Simulation summary

Task: estimate the r2SCAN+U result for Cr8O21(012) surface [P-1].
Answer: adsorption energy of H on an anion -1.06 eV

Task: estimate the r2SCAN+U with 0 eV on Mn result for Ca2Mn3O8(31-1) surface [C2/m] (on: anion, u: Mn 0).
Answer: adsorption energy of H on an anion -1.20 eV

Q: What does r2SCAN+U give for Ti2VO4(112) surface [C2/m] (on: anion)?
A: The adsorption energy of H on an anion is 1.26 eV.

Task: estimate the DFT-r2SCAN result for the (010) surface of wolframite InTaO4 [P2/c].
Answer: adsorption energy of H on an anion 0.31 eV

Task: estimate the r2SCAN+U result for the (001) surface plane of barium pyrovanadate (Ba2V2O7) [P-1].
Answer: adsorption energy of H on an anion 0.05 eV

Task: estimate the r2SCAN+U result for CaVO2(10-14) surface [R-3m].
Answer: adsorption energy of H on an anion 1.42 eV

Task: estimate the DFT-r2SCAN result for Ba2PrSbO6(01-12) surface [R-3].
Answer: adsorption energy of H on an anion -0.22 eV

Q: What does r2SCAN+U give for the (-121) surface of LiMg3VO5 [Cm] (on: anion)?
A: The adsorption energy of H on an anion is 0.50 eV.